Simulation summary

Compound	Case	Functional	Remark	Log10 of the prefactor in s⁻¹ (including the zero-point term, 900 °C)
a-SiCN:H with 39 at.% H (modeled as Si₃₆N₂₂C₂₈H₅₄)	reaction Si-C + H2S → Si-SH + H-C of one molecule with one Si-C bond, a single typical 1.9 Å bond between the attacked Si (bound to 1 N, 3 C) and the leaving C (bound to 1 H, 3 Si, angles to the bond 104°, 110°, 121°)	transition-state theory on r2SCAN+rVV10	not checked against measurements; the glass is a bond-switching model; no tunnelling or back reaction	13.4